Computed values

Q: What does WC give for Na2TiAlTe4 [P-3m1] (1 + 1 superlattice)?
A: The electronic density of states near the Fermi level (within about 0.4 eV) is 0.388 states/eV per atom, the near-EF spin polarization is 62.63 % and the maximum local spin moment is 0.836 Bohr magnetons.

Task: estimate the HSE06 hybrid DFT result for Fe2CoPdNi4 [P4/mmm] (1 + 1 superlattice).
Answer: electronic density of states near the Fermi level (within about 0.4 eV) 0.215 states/eV per atom, near-EF spin polarization -11.52 % and maximum local spin moment 3.370 Bohr magnetons

Task: estimate the r2SCAN+rVV10 result for TaNb3Co2Ni2 [I4mm] (1/1 SL).
Answer: electronic density of states near the Fermi level (within about 0.4 eV) 0.819 states/eV per atom

Task: estimate the HSE06 hybrid DFT result for CoSi2 [I4/mcm].
Answer: electronic density of states near the Fermi level (within about 0.4 eV) 0.237 states/eV per atom

Task: estimate the r2SCAN meta-GGA result for Ti2Cd [I4/mmm].
Answer: electronic density of states near the Fermi level (within about 0.4 eV) 0.682 states/eV per atom

Task: estimate the DFT (PBEsol) result for Co2ZrSiGe [Cmme] (2/2 SL).
Answer: electronic density of states near the Fermi level (within about 0.4 eV) 0.647 states/eV per atom

Task: estimate the HSE06 hybrid DFT result for Zr8NiPtGa2 [P422].
Answer: electronic density of states near the Fermi level (within about 0.4 eV) 0.903 states/eV per atom

Q: What does r2SCAN meta-GGA give for Cr6SnGe [P-3m1] (2 + 2 superlattice)?
A: The electronic density of states near the Fermi level (within about 0.4 eV) is 0.994 states/eV per atom.

Task: estimate the HSE06 hybrid DFT result for Co4Ag2AlSn [P4/mmm] (1/1 SL).
Answer: electronic density of states near the Fermi level (within about 0.4 eV) 0.335 states/eV per atom, near-EF spin polarization -30.83 % and maximum local spin moment 1.846 Bohr magnetons

Task: estimate the r2SCAN meta-GGA result for CrB-type VB [Cmcm].
Answer: electronic density of states near the Fermi level (within about 0.4 eV) 0.303 states/eV per atom

Task: estimate the DFT-LDA result for Ti3In [Pmmn].
Answer: electronic density of states near the Fermi level (within about 0.4 eV) 1.169 states/eV per atom

Q: What does WC give for AuCu2S2 [I4/mmm]?
A: The electronic density of states near the Fermi level (within about 0.4 eV) is 0.198 states/eV per atom.

Task: estimate the DFT (PBEsol) result for BaPt2Cu2Au [Cccm].
Answer: electronic density of states near the Fermi level (within about 0.4 eV) 0.438 states/eV per atom

Task: estimate the r2SCAN-L result for NbS2 [R-3m].
Answer: electronic density of states near the Fermi level (within about 0.4 eV) 0.544 states/eV per atom

Q: What does DFT (PBEsol) give for Nb2PN [P63/mmc]?
A: The electronic density of states near the Fermi level (within about 0.4 eV) is 0.548 states/eV per atom.

Q: What does r2SCAN meta-GGA give for Ba4Cu3Ag3 [P2/m] (1/1 SL)?
A: The electronic density of states near the Fermi level (within about 0.4 eV) is 0.530 states/eV per atom.

Q: What does DFT (PBEsol) give for TiIrRh [P2/c] (2/2 SL)?
A: The electronic density of states near the Fermi level (within about 0.4 eV) is 0.688 states/eV per atom, the isotropic shear modulus μ (Hill approximation) is 134.7 GPa, the Young's modulus (Voigt–Reuss–Hill average) is 345.4 GPa, the polycrystalline Poisson's ratio ν (Hill average) is 0.282, the longitudinal sound velocity vl (polycrystalline) is 5.752 km/s and the aggregate shear-wave velocity VS is 3.171 km/s.

Task: estimate the HISS result for HfLi2AgAuHg [Pc] (2/2 SL).
Answer: electronic density of states near the Fermi level (within about 0.4 eV) 0.295 states/eV per atom

Task: estimate the r2SCAN+rVV10 result for Ir2Co3Ni3 [Pmm2] (1 + 1 superlattice).
Answer: electronic density of states near the Fermi level (within about 0.4 eV) 0.878 states/eV per atom, near-EF spin polarization -44.36 % and maximum local spin moment 2.053 Bohr magnetons

Task: estimate the r2SCAN meta-GGA result for Ca2Pd2In [Immm].
Answer: electronic density of states near the Fermi level (within about 0.4 eV) 0.514 states/eV per atom

Q: What does r2SCAN meta-GGA give for Mg2YSiGe [Cmmm] (1 + 1 superlattice)?
A: The electronic density of states near the Fermi level (within about 0.4 eV) is 0.402 states/eV per atom.

Q: What does mBEEF give for ordered Zr0.5Ti0.5Co2 [F-43m]?
A: The electronic density of states near the Fermi level (within about 0.4 eV) is 1.224 states/eV per atom.

Task: estimate the DFT (PBEsol) result for HfZrNi2Si2Ge2 [Pm] (2/2 SL).
Answer: electronic density of states near the Fermi level (within about 0.4 eV) 0.607 states/eV per atom

Task: estimate the HSEsol result for ordered RhAl0.5Ga0.5 [Fm-3m] (1/1 SL).
Answer: electronic density of states near the Fermi level (within about 0.4 eV) 0.247 states/eV per atom